DFT results

crystal; system; method; remark; result
gaseous Hdmpd; name: 2,4-dimethyl-1,3-pentadiene; r2SCAN-D4//ωB97X-D3(BJ); this method's mean absolute error is over its lab check's limit; vertical ionization energy 8.07 eV
gaseous Al(PH3); name: (phosphine)aluminium; PBE0-D3(BJ)//ωB97X-D3(BJ); not checked against measurements; "vertical ionization energy 5.71 eV; adiabatic ionization energy 5.54 eV; vertical electron affinity 0.39 eV; adiabatic electron affinity 0.56 eV; anion vertical detachment energy 0.66 eV"
gaseous Se(SiH3)2; name: bis(silyl)selenium; CCSD(T)//ωB97X-D3(BJ); not checked against measurements; "vertical ionization energy 9.23 eV; adiabatic ionization energy 8.85 eV"
gaseous Mo(NtBu)Br; name: bromo(tert-butylimido)molybdenum; ωB97M-V//ωB97X-D3(BJ); not checked against measurements; "vertical ionization energy 7.74 eV; adiabatic ionization energy 7.26 eV; vertical electron affinity 1.31 eV; adiabatic electron affinity 1.42 eV; anion vertical detachment energy 1.45 eV"
gaseous Hf(SiCl3)Cl3; name: trichloro(trichlorosilyl)hafnium; r2SCAN-D4//ωB97X-D3(BJ); not checked against measurements; "vertical ionization energy 9.53 eV; adiabatic ionization energy (the cation is rearranged) 8.44 eV; vertical electron affinity 1.54 eV; adiabatic electron affinity 1.97 eV; anion vertical detachment energy 2.58 eV"
gaseous Ga(allyl)2; name: bis(allyl)gallium; PBE0-D3(BJ)//ωB97X-D3(BJ); not checked against measurements; "vertical ionization energy 6.68 eV; adiabatic ionization energy 5.97 eV; vertical electron affinity 1.11 eV; adiabatic electron affinity 1.54 eV; anion vertical detachment energy 1.76 eV"
gaseous InEt; name: ethylindium; B2GP-PLYP-D3(BJ)//ωB97X-D3(BJ); not checked against measurements; "vertical ionization energy 7.18 eV; adiabatic ionization energy 6.88 eV; vertical electron affinity 0.11 eV"
gaseous MnO2; name: manganese dioxide; PBE0-D3(BJ)//ωB97X-D3(BJ); the double hybrid and the other functionals disagree; vertical ionization energy 10.41 eV
gaseous CHF3; name: trifluoromethane; PBE0-D3(BJ)//ωB97X-D3(BJ); -; "vertical ionization energy 14.37 eV; adiabatic ionization energy 13.25 eV"
gaseous SnCl2(OMe2); name: dichloro(dimethyl ether)tin; PBE0-D3(BJ)//ωB97X-D3(BJ); not checked against measurements; "vertical ionization energy 9.12 eV; adiabatic ionization energy 8.64 eV; adiabatic electron affinity (the anion is in loosely held pieces) 1.17 eV; anion vertical detachment energy (the anion is in loosely held pieces) 1.93 eV"
gaseous GaMe2(OPh); name: dimethyl(phenoxo)gallium; ωB97M-V//ωB97X-D3(BJ); not checked against measurements; "vertical ionization energy 8.01 eV; adiabatic ionization energy 7.48 eV; adiabatic electron affinity 0.40 eV; anion vertical detachment energy 1.49 eV"
gaseous GaCl(NEt2); name: chloro(diethylamido)gallium; r2SCAN-D4//ωB97X-D3(BJ); not checked against measurements; "vertical ionization energy 8.16 eV; vertical electron affinity 1.50 eV; adiabatic electron affinity 2.24 eV; anion vertical detachment energy 2.79 eV"
gaseous ZrMe(OMe); name: methoxo(methyl)zirconium; r2SCAN-D4//ωB97X-D3(BJ); "not checked against measurements; a ground state's spin is unsure"; "vertical ionization energy 6.22 eV; adiabatic ionization energy 5.85 eV; vertical electron affinity 0.44 eV; adiabatic electron affinity 0.52 eV"
gaseous IrI(CO); name: carbonyliodoiridium; ωB97M-V//ωB97X-D3(BJ); "not checked against measurements; a ground state's spin is unsure"; "vertical ionization energy 8.80 eV; adiabatic ionization energy 8.77 eV; adiabatic electron affinity 3.22 eV"
gaseous SnEt2Cl; name: chlorodiethyltin; B2GP-PLYP-D3(BJ)//ωB97X-D3(BJ); not checked against measurements; "vertical ionization energy 7.61 eV; adiabatic ionization energy 6.72 eV; vertical electron affinity 1.62 eV; adiabatic electron affinity 2.28 eV; anion vertical detachment energy 2.68 eV"
gaseous SeO2; name: selenium dioxide; B2GP-PLYP-D3(BJ)//ωB97X-D3(BJ); -; "vertical ionization energy 12.12 eV; adiabatic electron affinity 1.81 eV"